With rev-vdW-DF2, we obtain for a neutral Au-on-Pt antisite in Mg4Pt2PdAu [R-3m] (32-atom cell, from the pure elements) (remark: doubtful: it includes the strain energy of another functional's geometry) an E_f of 0.49 eV.

Calculations on Ge incorporated on the In sublattice (Ge(In)) (site 3 of 4) in ordered InTe₀.₂₅S₀.₇₅ [#6] (12.5% Ge substitution) with r2SCAN+D3(BJ)-ATM yield a calculated energy gap between occupied and unoccupied states of 0.000 eV.

Calculations on Co incorporated on the Ni sublattice (Co(Ni)) in Mg₂NiO₄ [#74] (on 1 of 8 sublattice sites) with r²SCAN yield a substitution energy of -0.39 eV.

Calculations on a neutral Ge vacancy defect (Vac(Ge)) (site 8 of 8) in ordered Sn₀.₄₃₇₅Si₀.₀₆₂₅Ge₀.₅ [#8] (48-atom supercell, referenced to the pure elements) with MACE-MPA-0 (machine-learned potential) (remark: doubtful: a label or description may not fit the structure that was computed) yield an E_f of 0.03 eV.

With r²SCAN, we obtain for the GaAl₃BAs₅(100) surface [#44] (film thickness 7.7 Å) an electron affinity (EA) of 4.50 eV.

With PBEsol, we obtain for Cd incorporated on the In sublattice (Cd(In)) (site 2 of 4) in In₄N₃P [#156] (on 1 of 16 sublattice sites) an electronic density of states near the Fermi level (within about 0.4 eV) of 0.086 states/eV per atom.

With r²SCAN, we obtain for neutral antisite Ag on the Hf sublattice (Ag(Hf)) in HfPd₂Ag [#123] (32-site supercell) an electronic density of states near the Fermi level (within about 0.4 eV) of 0.316 states/eV per atom.

With r²SCAN, we obtain for Mg substituting for Ca in Ca3YAu4 [Im-3m] (1 in 12) a lattice parameter a of 7.148 Å, an average of the 8 shortest interatomic distances from the doping site of 3.010 Å and a relative change in mean atomic volume of -1.358 %.

With HSE06, we obtain for neutral antisite P on the In sublattice (P(In)) (site 4 of 4) in In₄Al₃P₄As₃ [#1] (28-atom supercell, referenced to the pure elements) an E_f of 2.73 eV.

Calculations on ordered Mg₀.₅Cd₀.₅O [#59] with HSE06 yield a calculated band gap of 2.56 eV.

With HSEsol, we obtain for the calcium peroxide(001) surface [#71] (film thickness 6.8 Å) an electron affinity (EA) of 0.99 eV.

With MS-PBEl, we obtain for Pt4AgZn5 [P4/mmm] an electronic density of states near the Fermi level (within about 0.2 eV) of 0.235 states/eV per atom.